Calculated properties

At the SevenNet-0 (machine-learned potential) level, a neutral Zr vacancy in trigonal Hf2ZrSe6 (space group P-3m1) (36-atom cell, chemical potentials of the pure elements) (remark: doubtful: it includes the strain energy of another functional's geometry) shows a formation energy of 5.97 eV.
According to GGA-PBE, a neutral Pd vacancy in L10 PtPd (Pt-rich chemical potentials, 32 atoms per supercell, biaxial ε∥ = -0.75% in (001)) has a formation energy of 0.92 eV.
At the PET-OMat-S (machine-learned potential) level, a neutral C vacancy in tetragonal Ti2CN (space group P4/mmm) (32-atom cell, chemical potentials of the pure elements) shows a formation energy of 0.85 eV.
At the RPBE level, a neutral N-on-C antisite in TiTaCN (space group R3m) (28-atom cell, from the pure elements) (remark: doubtful: it includes the strain energy of another functional's geometry) shows a formation energy of -0.66 eV.
According to WC, a neutral P vacancy (next to 3 Al and 1 Ga) in InGa2Al3P6 (space group P31m) (36-atom cell, from the pure elements) (remark: doubtful: it includes the strain energy of another functional's geometry) has a formation energy of 4.16 eV.
According to GGA-PBE, a neutral Sn vacancy in SnSi3Ge4 (space group Cm) (32-atom cell, from the pure elements) (remark: doubtful) has a formation energy of 1.79 eV.
At the PET-OMAD-S (machine-learned potential) level, neutral Al on the Rh site in cubic Ru3RhAl4 (space group Im-3m) (32-atom cell, chemical potentials of the pure elements) shows a formation energy of 1.31 eV.
According to SevenNet-l3i5 (machine-learned potential), a neutral Cu interstitial in tetragonal NaCuO (space group I4/mmm) (36-atom cell, chemical potentials of the pure elements) has a formation energy of 1.03 eV.
According to PET-OMat-S (machine-learned potential), neutral Cu on the Al site in orthorhombic Ag2CuAl2 (space group Immm) (35-atom cell, chemical potentials of the pure elements) has a formation energy of 0.12 eV.
At the GGA-PBE level, neutral As on the S site in hexagonal Hf3As2S3 (space group P-62m) (24-atom cell, chemical potentials of the pure elements) (remark: doubtful: it includes the strain energy of another functional's geometry) shows a formation energy of 1.98 eV.
According to DFT-LDA, neutral Cu in an interstitial position in rhombohedral TlYS2 (space group R-3m) (28-atom cell, chemical potentials of the pure elements) (remark: doubtful: it includes the strain energy of another functional's geometry) has a formation energy of 1.20 eV.
According to MACE-MPA-0+D3(BJ) (machine-learned potential), a neutral O vacancy (site 6 of 8) in Mg2CdZnO4 (space group P1) (32-atom cell, from the pure elements) has a formation energy of 5.35 eV.